DFT results

[harmonic transition-state theory on optB88-vdW//rev-vdW-DF2] reaction Ru(C2H5)Cp(CO)2* → Ru(C2H4)Cp(CO)2* + H* on Ru(10-11) (remark: the same calculation in rev-vdW-DF2 missed its lab check on barriers; a ligand is bound by another atom than usual): log10 of the backward rate constant in s⁻¹ (300 °C, per site at unit coverages) = -9.1
[harmonic transition-state theory on RPBE//rev-vdW-DF2] AlH2Br* dissociation to AlHBr* + H* at the (110) surface of molybdenum (remark: a bond is so stretched that an adsorbate may be little more than its pieces): log10 of the backward rate constant in s⁻¹ (300 °C, per site at unit coverages) = 13.1
[harmonic transition-state theory on RPBE//rev-vdW-DF2] surface reaction SiF3I_ads → SiF3_ads + I_ads on NiSi(010) terminated by both Ni and Si atoms (axis convention b < a < c): log10 of the backward rate constant in s⁻¹ (300 °C, per site at unit coverages) = -0.4, log10 of the reaction probability per collision from the gas (300 °C) = -9.9
[harmonic transition-state theory on RPBE//rev-vdW-DF2] the reaction AlH(Me-amd)* → Al(Me-amd)* + H* on Al/Ir-terminated IrAl(110), Me-amd: N,N'-dimethylacetamidinate: log10 of the backward rate constant in s⁻¹ (300 °C, per site at unit coverages) = 11.4
[harmonic transition-state theory on r²SCAN+rVV10//rev-vdW-DF2] bond scission in Mo(NH)(CO)4* to give Mo(CO)4* and NH* on a β-Mo2N(001) slab terminated by Mo and N atoms (remark: the same calculation in rev-vdW-DF2 missed its lab check on barriers; a bond is so stretched that an adsorbate may be little more than its pieces; a ligand is bound by another atom than usual): log10 of the backward rate constant in s⁻¹ (300 °C, per site at unit coverages) = 6.7
[harmonic transition-state theory on rev-vdW-DF2] surface reaction Ta(CH3)2(NH)Cl2* → Ta(CH3)(NH)Cl2* + CH3* on the N termination of ε-phase TaN(10-11) (remark: this method missed its lab check on barriers; a reactant or product has no intact minimum): log10 of the backward rate constant in s⁻¹ (300 °C, per site at unit coverages) = -4.0
[harmonic transition-state theory on r²SCAN+rVV10//rev-vdW-DF2] reaction Ti(N(CH3)2)2* + H* → Ti(N(CH3)2)* + HN(CH3)2* on Al-terminated Al3Ti(110) (remark: the same calculation in rev-vdW-DF2 missed its lab check on barriers; the program warned about an electronic state; the saddle is only one stage's, and another may be higher; DFT didn't follow the whole path): log10 of the backward rate constant in s⁻¹ (300 °C, per site at unit coverages) = 6.8
[harmonic transition-state theory on r²SCAN+rVV10//rev-vdW-DF2] reaction Co(Me-amd)* → Co(CH3NC(CH3)NCH2)* + H* on Al/Co-terminated CoAl(110), Me-amd: N,N'-dimethylacetamidinate (remark: the same calculation in rev-vdW-DF2 missed its lab check on barriers; the energy of spin polarization is rev-vdW-DF2's; the program warned about an electronic state; the slab's lower magnetic state isn't used): log10 of the backward rate constant in s⁻¹ (300 °C, per site at unit coverages) = 2.4
[harmonic transition-state theory on rev-vdW-DF2] the reaction Ta(CH3)3Cl2* + AlI3* → Ta(CH3)3Cl* + AlClI3* on Al-terminated Al3Ta(110) (remark: this method missed its lab check on barriers; a bond is so stretched that an adsorbate may be little more than its pieces; no saddle was found on the path; further bonds break past the saddle): log10 of the backward rate constant in s⁻¹ (300 °C, per site at unit coverages) = 1.2
[harmonic transition-state theory on r²SCAN+rVV10//rev-vdW-DF2] transfer of SiI2 from adsorbed cyclo[CH(SiI2)CHCHCHCH] to the Ni-terminated (100) face of δ-Ni2Si (axis order b < a < c) to leave adsorbed Cp (remark: the same calculation in rev-vdW-DF2 missed its lab check on barriers; a bond is so stretched that an adsorbate may be little more than its pieces): log10 of the backward rate constant in s⁻¹ (300 °C, per site at unit coverages) = 0.0
[harmonic transition-state theory on optB88-vdW//rev-vdW-DF2] surface reaction SiF2I2(a) → SiFI2(a) + F(a) on the Si termination of hexagonal MoSi2(10-11) (remark: the same calculation in rev-vdW-DF2 missed its lab check on barriers; an adsorbate has partly split): log10 of the backward rate constant in s⁻¹ (300 °C, per site at unit coverages) = -0.3
[harmonic transition-state theory on RPBE//rev-vdW-DF2] reaction RuCl4* + H* → RuCl3* + HCl* on Al-terminated RuAl(100) (remark: a bond is so stretched that an adsorbate may be little more than its pieces; only an estimate, as no saddle converged): log10 of the backward rate constant in s⁻¹ (300 °C, per site at unit coverages) = 2.0